Relaxed structures from a DFT study of these cases:
- C on O's site with added H near the interface of amorphous HfO2 on amorphous InGaZnO4
- C on O's site near the interface of amorphous HfO2 on amorphous InGaZnO4

They can include metastable forms and reference structures, such as a clean host or a free molecule. Learned potentials proposed many of the starting structures, and made any amorphous part.

A periodic cell (CGa20Hf40In20O159Zn20, charge +6), relaxed in r2SCAN:
260
Lattice="11 0 0 0 11 0 0 0 26.3517" pbc="T T T"
O 7.914 1.143 0.07
O 6.068 8.514 0.143
In 1.795 9.455 0.209
O 5.305 0.162 0.415
Ga 0.923 4.583 0.602
O 3.473 8.32 0.698
In 9.56 2.312 0.808
Zn 5.329 2.106 0.914
O 10.405 5.787 0.869
O 0.228 8.168 1.182
O 4.441 5.022 1.47
O 7.37 5.724 1.646
O 7.715 9.849 1.571
Zn 7.127 7.775 1.669
In 9.781 9.855 1.699
In 1.965 1.214 1.848
O 1.85 5.739 1.808
In 4.888 9.694 1.783
O 0.793 10.45 1.928
Zn 7.335 0.736 2.017
O 0.963 3.101 1.963
O 3.791 2.229 2.138
Ga 9.136 5.658 2.229
In 3.674 6.812 2.224
O 6.672 2.602 2.323
Zn 2.992 3.982 2.325
Zn 6.066 4.441 2.348
Ga 0.674 6.975 2.514
O 8.921 7.604 2.532
O 9.361 3.819 2.643
O 9.339 0.99 2.667
O 5.42 7.909 2.827
O 3.269 10.601 2.808
O 5.954 10.997 3.316
O 2.012 7.998 3.389
Zn 4.387 1.123 3.618
Ga 1.652 9.898 3.589
Zn 8.131 2.694 3.682
O 10.588 6.049 3.745
In 0.254 3.922 3.828
O 1.333 0.829 4.127
O 2.285 4.1 4.196
O 5.89 4.989 4.231
O 10.667 9.426 4.518
O 3.818 6.47 4.562
In 9.296 7.761 4.586
In 10.293 0.66 4.688
In 5.92 7.116 4.723
Ga 6.942 10.314 4.671
O 7.396 8.58 4.874
In 3.967 4.392 5.233
Ga 2.892 7.866 5.221
O 8.345 0.324 5.333
O 10.261 2.801 5.276
O 3.939 2.041 5.366
O 7.241 2.794 5.379
O 2.412 9.632 5.374
Ga 6.938 4.519 5.769
O 7.83 6.145 5.794
In 2.363 0.729 6.017
Zn 5.669 1.866 6.121
O 5.923 10.807 6.148
O 1.267 7.449 6.21
Zn 0.536 9.368 6.444
C 0.362 6.598 6.534
O 4.668 8.035 6.483
O 10.14 7.119 6.621
O 0.369 0.333 6.708
O 5.342 4.744 6.802
O 0.596 5.409 6.789
Ga 7.804 0.529 7.122
Ga 10.062 3.073 7.082
Ga 4.889 9.732 7.257
O 8.672 4.303 7.633
Ga 8.672 6.145 7.562
Zn 5.297 6.526 7.666
O 3.337 10.716 7.658
O 6.48 1.717 7.862
O 9.104 1.713 7.904
O 8.674 10.075 7.902
O 0.535 3.197 8.175
O 7.24 6.913 8.495
O 0.689 9.062 8.498
In 10.381 0.103 8.684
Zn 0.743 4.971 8.831
O 5.836 9.99 8.799
In 7.643 2.993 9.113
Ga 2.407 9.987 9.149
Zn 5.191 1.008 9.182
Zn 1.799 2.199 9.18
O 10.208 6.244 9.244
In 7.604 8.903 9.212
O 3.744 2.591 9.285
O 4.356 6.077 9.255
O 1.278 0.342 9.651
Ga 4.219 4.278 9.823
Ga 10.918 8.007 9.847
O 3.482 8.609 9.787
O 6.124 4.307 10.123
O 2.162 5.162 10.139
O 3.959 0.082 10.42
Ga 2.991 6.915 10.488
O 9.344 8.739 10.464
O 9.7 0.786 10.551
O 6.532 1.67 10.576
In 6.28 6.394 10.648
O 8.76 3.675 10.768
Ga 9.501 5.391 10.806
O 6.408 8.513 10.912
Ga 4.778 9.459 10.908
O 1.307 7.705 11.02
O 1.492 2.425 11.126
In 7.944 0.479 11.498
Zn 0.416 0.563 11.534
In 3.454 1.703 11.564
O 8.172 6.332 11.581
Ga 1.654 4.168 11.727
O 3.738 3.878 11.775
O 4.407 6.632 11.773
Zn 6.693 3.273 11.864
O 10.899 4.865 11.885
In 8.795 8.349 12.537
O 0.201 9.835 12.525
In 9.699 3.036 12.62
O 4.537 9.559 12.73
Ga 4.408 5.214 12.925
Ga 1.074 8.225 12.924
O 7.826 2.023 12.995
O 7.848 10.272 13.104
O 6.161 4.564 13.184
O 10.874 1.501 13.257
O 10.473 7.316 13.341
O 2.894 0.985 13.377
O 2.055 6.612 13.409
O 1.464 3.881 13.588
Zn 5.849 8.548 13.603
Zn 7.793 5.745 13.794
O 7.391 7.587 13.814
O 9.425 4.521 14.048
Zn 10.453 10.642 14.057
Hf 0.288 5.608 14.165
Zn 3.407 10.213 14.168
Hf 1.577 2.049 14.491
O 1.925 8.831 14.635
O 4.216 5.433 14.726
Hf 7.474 0.887 14.759
O 5.727 2.231 15.148
Hf 3.039 7.125 15.243
O 4.787 8.193 15.27
O 9.097 10.859 15.398
O 0.785 0.29 15.516
Hf 5.673 4.206 15.456
O 7.37 5.148 15.695
O 8.534 2.323 15.752
O 1.688 5.643 15.824
O 6.122 10.771 15.769
O 2.988 2.598 15.856
O 0.234 2.804 15.9
O 10.241 5.98 15.908
O 3.403 10.66 16.069
Hf 9.209 4.251 16.253
Hf 4.56 1.212 16.558
Hf 10.126 1.181 16.594
Hf 1.379 9.709 16.737
Hf 5.86 8.99 16.815
O 7.55 8.023 16.968
O 2.45 7.855 17.102
O 10.85 8.252 17.134
O 5.418 4.349 17.387
Hf 0.636 6.4 17.443
Hf 1.825 3.365 17.468
O 10.924 4.33 17.662
O 10.547 10.607 17.84
O 5.103 7.398 17.937
O 5.912 1.49 18.035
O 8.344 4.658 18.017
Hf 6.814 6.13 18.191
Hf 9.097 8.769 18.151
O 9.409 2.03 18.288
O 3.521 2.28 18.262
O 2.3 10.249 18.37
O 5.14 9.944 18.532
O 1.08 1.95 18.6
O 2.156 5.158 18.552
O 8.026 10.424 18.572
Hf 3.595 8.506 19.019
Hf 5.258 3.232 19.14
O 8.173 7.219 19.238
Hf 9.879 3.844 19.345
O 10.663 6.127 19.35
Hf 9.719 0.477 19.626
Hf 6.37 0.284 19.727
Hf 2.596 0.865 19.655
O 1.742 7.783 19.709
O 5.952 5.309 19.783
O 10.051 8.874 20.008
O 6.898 2.546 20.14
O 4.611 1.323 20.365
Hf 1.462 5.773 20.382
O 0.545 0.194 20.628
O 8.728 4.862 20.626
O 3.029 9.959 20.632
O 0.506 4.042 20.735
O 4.346 7.649 20.685
O 9.742 2.244 20.753
O 4.18 3.899 20.756
O 8.163 0.217 20.919
Hf 9.352 6.804 20.924
Hf 0.868 9.139 21.044
O 2.311 2.021 21.347
Hf 4.747 5.767 21.549
O 6.027 9.991 21.451
Hf 7.527 3.624 21.69
Hf 0.429 2.249 21.845
O 0.263 7.055 21.797
O 7.945 7.914 21.902
O 2.636 5.967 22.02
Hf 4.152 2.382 22.247
Hf 4.223 9.331 22.217
O 6.546 5.288 22.396
Hf 7.927 9.891 22.409
O 2.148 8.714 22.638
O 10.098 9.604 22.607
O 4.067 0.323 22.818
O 6.183 2.483 22.839
O 9.036 5.812 22.93
O 5.135 7.472 23.139
O 8.723 3.007 23.211
O 4.205 4.341 23.185
O 0.672 0.893 23.488
O 0.453 3.456 23.5
Hf 7.312 6.851 23.526
Hf 1.643 6.981 23.458
O 8.564 0.215 24.022
O 7.214 8.864 24.139
Hf 9.793 4.467 24.249
O 3.273 2.228 24.267
Hf 10.449 10.511 24.348
O 6.181 0.375 24.5
Hf 7.32 2.096 24.528
O 3.955 9.437 24.51
O 0.177 6.095 24.641
Hf 4.193 0.417 24.83
O 3.079 6.422 24.884
O 0.668 8.736 24.923
Hf 1.258 2.181 25.001
Hf 4.129 4.386 25.091
O 5.734 5.884 25.183
Hf 4.651 7.671 25.179
O 8.472 6.578 25.299
O 5.611 3.011 25.593
O 8.328 3.699 25.596
Hf 10.223 7.399 25.848
Hf 7.285 10.135 25.764
O 10.816 3.493 25.916
O 9.341 9.378 25.91
O 10.855 0.925 25.985
O 2.348 3.829 26
O 2.456 0.485 26.141
Zn 7.225 5.163 26.152

A periodic cell (CGa20Hf40In20O159Zn20, charge +6), relaxed in HSE06:
260
Lattice="11 0 0 0 11 0 0 0 26.3517" pbc="T T T"
O 7.902 1.094 0.058
O 6.053 8.468 0.148
In 1.784 9.445 0.155
O 5.294 0.114 0.447
Ga 0.955 4.481 0.628
O 3.432 8.252 0.641
In 9.548 2.237 0.756
O 10.445 5.787 0.836
Zn 5.253 2.072 0.988
O 0.205 8.139 1.085
O 4.351 4.901 1.645
O 7.294 5.641 1.605
O 7.741 9.795 1.555
Zn 7.05 7.699 1.71
In 1.964 1.15 1.813
In 4.858 9.616 1.782
In 9.791 9.746 1.782
O 0.798 10.421 1.777
O 1.003 3.034 1.948
O 1.796 5.563 1.936
Zn 7.263 0.652 2.02
Ga 9.069 5.618 2.114
In 3.585 6.736 2.127
O 3.762 2.104 2.255
O 6.605 2.552 2.39
Ga 0.558 6.873 2.35
O 9.383 3.8 2.482
Zn 6.022 4.422 2.478
O 8.87 7.504 2.471
Zn 3.042 3.847 2.65
O 9.255 1.044 2.663
O 3.21 10.469 2.732
O 5.271 7.802 2.866
O 1.925 7.872 3.212
O 5.911 10.841 3.343
Zn 8.168 2.641 3.514
Ga 1.606 9.876 3.552
In 0.191 3.954 3.666
O 10.517 5.995 3.668
Zn 4.253 0.869 3.751
O 10.486 9.459 3.909
O 1.202 0.776 3.965
O 5.902 5.094 4.294
O 2.153 3.783 4.473
In 9.38 7.79 4.503
In 10.226 0.487 4.614
Ga 6.907 10.182 4.705
In 5.733 7.117 4.828
O 7.418 8.432 4.823
O 3.568 6.277 4.897
Ga 2.393 7.61 5.026
O 8.292 0.277 5.313
O 10.639 2.746 5.282
O 7.943 3.192 5.343
O 2.338 9.392 5.254
O 3.723 1.629 5.415
In 1.697 1.893 5.739
Ga 6.673 4.389 5.774
O 0.686 7.399 5.849
In 3.438 4.464 5.954
O 5.952 10.721 6.221
Ga 9.363 3.109 6.534
O 7.014 6.012 6.543
O 9.711 6.772 6.464
O 4.863 7.996 6.543
O 0.379 0.411 6.592
Zn 5.161 1.614 6.565
C 0.017 6.589 6.569
O 5.236 3.641 6.724
Zn 1.463 9.79 6.907
Ga 7.728 0.433 7.108
O 0.496 5.683 7.258
Ga 4.839 9.644 7.271
O 2.082 3.3 7.398
O 9.15 1.706 7.707
O 8.81 4.296 7.831
Zn 5.447 6.637 7.768
O 3.2 10.289 7.767
O 6.556 1.651 7.912
Ga 8.45 6.106 7.872
O 3.899 5.404 7.987
O 8.545 10.112 8.056
O 0.317 9.152 8.414
In 10.408 0.096 8.545
Zn 1.947 5.07 8.468
Ga 4.853 3.907 8.657
O 7.056 6.986 8.879
O 5.717 9.923 8.861
Zn 2.106 2.16 8.977
In 7.957 2.839 9.177
O 9.763 6.567 9.285
Zn 5.48 0.806 9.424
O 4.092 2.382 9.355
In 7.472 8.972 9.4
Ga 2.738 10.135 9.534
O 1.401 0.388 9.553
O 6.312 4.379 9.623
Ga 10.617 8.206 9.808
O 3.341 8.541 10.236
O 2.084 5.405 10.303
O 9.801 1.042 10.367
O 6.826 1.612 10.621
O 9.171 9.112 10.678
O 4.073 10.991 10.695
Ga 9.567 5.512 10.803
O 1.579 2.548 10.876
O 8.766 3.799 10.867
In 6.405 6.262 10.851
O 0.897 7.89 11.045
Ga 2.585 7.012 11.102
O 6.4 8.501 11.153
Ga 4.735 9.24 11.287
Zn 0.518 0.808 11.402
In 8.298 0.418 11.549
In 3.531 1.84 11.506
O 4.415 6.51 11.508
Ga 1.685 4.215 11.702
O 8.29 6.429 11.723
Zn 6.873 3.193 11.821
O 10.92 4.985 11.915
O 3.557 3.782 12.166
O 0.322 10.146 12.489
O 6.248 4.778 12.613
In 8.643 8.389 12.643
In 9.772 3.189 12.678
Ga 4.44 5.217 12.794
Ga 0.944 8.469 12.903
O 7.995 2.035 13.019
O 2.135 6.876 13.066
O 4.376 9.291 13.056
O 0.039 1.712 13.223
O 7.75 10.365 13.168
O 2.942 1.089 13.324
O 10.432 7.559 13.478
O 1.361 4.03 13.617
Zn 7.626 5.757 13.766
O 9.395 4.676 14.037
O 7.373 7.616 13.998
Zn 5.894 8.694 14.008
Zn 10.578 10.873 14.04
Hf 0.212 5.781 14.1
Zn 3.279 10.38 14.189
Hf 1.744 2.249 14.464
O 4.301 5.607 14.579
O 1.871 8.907 14.649
Hf 7.528 0.95 14.766
O 5.803 2.252 15.21
Hf 3.119 7.339 15.157
O 9.167 10.978 15.36
O 0.825 0.324 15.511
O 7.112 4.913 15.513
Hf 5.277 4.157 15.636
O 1.671 5.943 15.606
O 4.853 8.268 15.611
O 8.708 2.417 15.727
O 3.273 2.905 15.832
O 6.172 10.764 15.78
O 10.212 5.99 15.909
O 0.573 2.729 16.016
O 3.313 10.826 16.071
Hf 8.977 4.394 16.169
Hf 4.67 1.142 16.608
Hf 10.213 1.262 16.6
Hf 1.361 9.727 16.724
O 7.629 7.755 17.014
O 2.52 7.911 17.084
O 10.878 8.24 17.125
Hf 6.109 9.073 17.076
Hf 0.644 6.381 17.355
Hf 1.866 3.316 17.54
O 5.328 4.477 17.532
O 10.897 4.301 17.627
O 10.459 10.602 17.779
O 8.26 4.687 17.996
O 6.021 1.567 18.062
O 3.548 2.202 18.246
O 5.245 7.546 18.184
Hf 9.118 8.68 18.157
O 9.384 1.941 18.32
Hf 6.809 6.172 18.346
O 7.643 10.078 18.321
O 2.213 10.235 18.406
O 2.135 5.178 18.469
O 4.971 10.146 18.479
O 1.075 1.922 18.675
Hf 3.582 8.56 19.028
Hf 5.286 3.226 19.214
Hf 9.87 3.751 19.284
O 10.667 6.206 19.308
O 8.196 7.24 19.367
Hf 9.92 0.409 19.648
Hf 6.393 0.296 19.697
Hf 2.651 0.826 19.673
O 1.774 7.793 19.716
O 6.004 5.272 19.939
O 10.101 9.089 19.933
O 6.916 2.556 20.219
Hf 1.448 5.796 20.324
O 4.655 1.338 20.372
O 8.761 4.787 20.586
O 3.077 9.956 20.638
O 8.224 0.086 20.701
O 0.674 0.195 20.673
O 9.837 2.168 20.742
O 0.492 4.06 20.662
O 4.331 7.664 20.739
O 4.155 3.903 20.758
Hf 9.372 6.691 20.957
Hf 0.903 9.134 21.048
O 2.357 2.039 21.326
O 6.067 10.008 21.442
Hf 4.713 5.773 21.595
Hf 7.496 3.703 21.743
Hf 0.486 2.281 21.832
O 0.259 7.079 21.756
O 8.034 7.904 21.926
O 2.595 5.944 21.988
Hf 4.257 9.317 22.233
Hf 4.167 2.375 22.255
Hf 7.972 9.893 22.351
O 6.505 5.313 22.489
O 2.181 8.693 22.628
O 10.129 9.636 22.558
O 4.088 0.316 22.822
O 6.181 2.496 22.87
O 9.004 5.742 22.884
O 8.709 3.012 23.202
O 4.181 4.335 23.172
O 5.165 7.467 23.173
Hf 1.633 6.966 23.44
O 0.685 0.904 23.455
O 0.447 3.467 23.488
Hf 7.33 6.885 23.52
O 8.57 0.242 23.938
O 7.255 8.884 24.103
O 3.288 2.223 24.248
Hf 9.781 4.442 24.26
Hf 10.441 10.529 24.322
O 6.19 0.344 24.521
Hf 7.32 2.054 24.527
O 3.973 9.428 24.508
O 0.125 6.109 24.564
Hf 4.209 0.408 24.834
O 3.033 6.411 24.851
O 0.657 8.737 24.871
Hf 1.259 2.167 24.975
Hf 4.11 4.316 25.077
Hf 4.612 7.638 25.188
O 5.619 5.828 25.282
O 8.453 6.513 25.268
O 5.571 2.947 25.635
O 8.316 3.648 25.591
Hf 10.198 7.414 25.781
Hf 7.289 10.094 25.776
O 10.839 0.929 25.913
O 10.808 3.469 25.911
O 2.331 3.808 25.948
O 9.333 9.369 25.854
O 2.452 0.484 26.087
Zn 7.159 5.077 26.123

A periodic cell (CGa20Hf40In20O159Zn20, charge +4), relaxed in HSE06:
260
Lattice="11 0 0 0 11 0 0 0 26.3517" pbc="T T T"
O 7.968 1.157 0.072
O 6.079 8.472 0.104
In 1.788 9.4 0.219
O 5.299 0.082 0.425
Ga 0.903 4.434 0.651
O 3.495 8.298 0.652
O 10.393 5.682 0.843
Zn 5.292 1.992 0.909
In 9.702 2.133 0.898
O 4.409 5.034 1.117
O 0.28 8.052 1.125
O 7.675 9.818 1.514
Zn 7.145 7.722 1.609
O 7.371 5.656 1.678
In 9.767 9.683 1.737
In 4.948 9.614 1.811
In 1.973 1.134 1.873
O 0.773 2.878 1.902
O 1.856 5.553 1.875
O 0.816 10.335 1.924
Zn 7.381 0.665 2.09
O 3.75 2.204 2.142
In 3.635 6.76 2.148
Zn 5.98 4.355 2.158
O 6.612 2.493 2.327
Ga 9.14 5.577 2.262
O 8.962 7.641 2.429
Ga 0.715 6.89 2.493
O 9.393 0.748 2.615
O 9.329 3.699 2.589
Zn 3.282 4.019 2.602
O 5.416 7.744 2.739
O 3.323 10.547 2.804
O 2.039 7.937 3.245
O 5.978 10.866 3.398
Ga 1.759 9.774 3.549
Zn 4.428 1.08 3.613
O 10.57 5.958 3.631
Zn 7.984 2.86 3.671
In 0.247 3.841 3.754
O 5.06 4.728 3.808
O 1.278 0.696 4.09
O 2.201 4.056 4.274
In 5.957 6.677 4.488
In 9.197 7.596 4.539
In 10.234 0.559 4.63
O 10.477 9.285 4.612
O 7.978 5.798 4.664
O 3.818 6.66 4.812
Ga 6.912 10.152 4.798
O 7.258 8.383 4.958
O 10.189 2.764 5.197
O 8.29 0.31 5.329
O 3.888 1.889 5.342
O 7.152 2.918 5.368
O 2.293 9.605 5.415
In 3.779 4.59 5.49
Ga 3.087 7.997 5.701
Ga 7.413 4.599 5.948
In 2.277 0.719 5.986
Zn 5.604 1.97 6.072
O 1.282 7.349 6.264
O 5.991 10.847 6.278
O 5.837 5.431 6.376
Zn 0.367 9.324 6.407
O 0.285 0.377 6.668
O 10.255 6.771 6.662
C 0.538 6.545 6.882
O 4.498 8.295 6.879
Ga 10.107 3.022 6.995
Ga 7.727 0.643 7.099
O 8.647 4.467 7.433
O 3.287 4.616 7.477
Ga 4.894 9.963 7.462
Zn 5.488 6.797 7.669
O 3.333 10.941 7.716
O 6.412 1.88 7.844
O 9.049 1.842 7.906
O 0.596 3.375 7.94
Ga 8.989 6.22 7.984
O 8.518 10.232 7.981
Zn 1.456 5.129 8.061
O 7.436 7.096 8.348
O 0.281 9.101 8.403
In 10.342 0.076 8.638
O 5.796 10.165 9.048
In 7.627 3.066 9.121
Zn 1.68 2.383 9.161
Ga 4.109 4.485 9.185
Zn 5.161 1.252 9.276
O 4.526 6.371 9.278
In 7.592 8.981 9.287
O 10.132 6.349 9.407
Ga 2.64 10.362 9.356
O 3.686 2.674 9.478
O 1.226 0.445 9.608
O 6.043 4.369 9.881
Ga 10.868 8.107 9.89
O 3.429 8.785 9.887
O 2.273 5.268 10.013
O 3.924 0.229 10.528
O 9.691 0.827 10.488
Ga 3.003 7.015 10.465
O 6.582 1.771 10.591
O 9.289 8.816 10.571
In 6.166 6.365 10.727
O 8.75 3.747 10.773
Ga 9.481 5.46 10.899
O 6.393 8.479 10.928
Ga 4.84 9.556 10.918
O 1.279 7.753 11.006
O 1.335 2.576 11.082
Zn 0.381 0.642 11.509
In 7.993 0.574 11.503
In 3.33 1.925 11.565
O 8.073 6.331 11.625
Ga 1.625 4.322 11.667
Zn 6.65 3.326 11.846
O 4.336 6.716 11.832
O 10.898 5.007 11.93
O 3.472 3.951 12.07
O 0.278 9.921 12.508
In 9.718 3.115 12.647
In 8.686 8.374 12.561
O 4.572 9.683 12.735
Ga 1.038 8.268 12.895
O 7.829 2.094 12.997
Ga 4.293 5.287 12.961
O 6.07 4.623 13.112
O 7.79 10.339 13.066
O 2.777 1.056 13.323
O 10.807 1.529 13.254
O 10.416 7.417 13.347
O 2.001 6.654 13.419
O 1.244 3.905 13.623
Zn 5.782 8.596 13.641
Zn 7.704 5.777 13.794
O 7.325 7.631 13.86
O 9.368 4.584 14.046
Zn 10.456 10.663 14.035
Zn 3.336 10.309 14.112
Hf 0.238 5.676 14.171
Hf 1.509 2.11 14.492
O 1.906 8.877 14.629
Hf 7.432 0.908 14.732
O 4.209 5.519 14.773
O 5.675 2.251 15.133
Hf 3 7.186 15.254
O 4.749 8.246 15.303
O 9.052 10.868 15.349
O 0.734 0.309 15.515
Hf 5.61 4.225 15.466
O 8.488 2.328 15.746
O 7.318 5.13 15.674
O 1.644 5.715 15.815
O 6.099 10.796 15.778
O 2.935 2.639 15.862
O 0.176 2.785 15.947
O 10.195 5.993 15.928
O 3.353 10.728 16.037
Hf 9.172 4.26 16.244
Hf 4.529 1.238 16.561
Hf 10.061 1.166 16.576
Hf 1.363 9.741 16.735
Hf 5.855 9.007 16.835
O 7.535 8.025 16.985
O 2.433 7.893 17.111
O 10.835 8.263 17.138
O 5.385 4.323 17.391
Hf 1.784 3.356 17.499
Hf 0.607 6.407 17.451
O 10.897 4.342 17.659
O 10.526 10.612 17.827
O 5.095 7.408 17.939
O 5.882 1.485 18.046
O 8.313 4.659 18
Hf 6.782 6.13 18.221
Hf 9.082 8.758 18.163
O 9.387 2.019 18.282
O 3.496 2.275 18.263
O 2.295 10.271 18.362
O 5.122 9.94 18.537
O 2.118 5.161 18.55
O 8.01 10.417 18.567
O 1.065 1.979 18.674
Hf 3.567 8.509 19.03
Hf 5.236 3.216 19.164
Hf 9.863 3.824 19.337
O 8.151 7.212 19.252
O 10.631 6.127 19.352
Hf 9.708 0.462 19.624
Hf 6.356 0.28 19.742
Hf 2.591 0.861 19.68
O 1.711 7.779 19.705
O 5.901 5.298 19.776
O 10.028 8.892 20.001
O 6.878 2.532 20.157
O 4.597 1.317 20.367
Hf 1.427 5.776 20.391
O 0.535 0.178 20.626
O 8.697 4.83 20.602
O 3.018 9.949 20.626
O 9.74 2.225 20.73
O 0.473 4.042 20.734
O 4.307 7.627 20.68
O 4.175 3.875 20.792
O 8.155 0.199 20.918
Hf 9.322 6.757 20.936
Hf 0.832 9.126 21.061
O 2.308 2.01 21.37
O 6.027 9.966 21.436
Hf 4.714 5.743 21.59
Hf 7.525 3.595 21.717
Hf 0.418 2.225 21.839
O 0.237 7.037 21.787
O 7.943 7.881 21.908
O 2.604 5.94 22.023
Hf 4.218 9.307 22.211
Hf 4.148 2.381 22.294
O 6.531 5.264 22.371
Hf 7.932 9.852 22.405
O 2.135 8.686 22.62
O 10.105 9.567 22.59
O 4.088 0.302 22.817
O 6.183 2.479 22.859
O 8.992 5.746 22.919
O 5.119 7.446 23.108
O 8.748 2.923 23.186
O 4.194 4.326 23.243
O 0.641 0.852 23.459
O 0.457 3.408 23.488
Hf 7.282 6.814 23.537
Hf 1.633 6.963 23.476
O 8.562 0.139 24.035
O 7.195 8.845 24.116
Hf 9.783 4.41 24.238
O 3.256 2.161 24.269
Hf 10.451 10.454 24.358
O 6.183 0.378 24.536
O 3.974 9.4 24.456
Hf 7.322 2.098 24.563
O 0.15 6.053 24.593
Hf 4.194 0.369 24.833
O 3.062 6.419 24.881
O 0.679 8.679 24.907
Hf 1.249 2.124 24.979
O 5.77 5.899 25.103
Hf 4.11 4.373 25.188
Hf 4.651 7.653 25.174
O 8.46 6.605 25.292
O 8.239 3.767 25.464
O 5.572 2.962 25.619
Hf 10.236 7.332 25.846
Hf 7.306 10.119 25.758
O 10.752 3.39 25.892
O 2.281 3.773 25.949
O 9.364 9.323 25.918
O 10.906 0.817 25.954
Zn 7.235 5.218 26.149
O 2.477 0.418 26.15
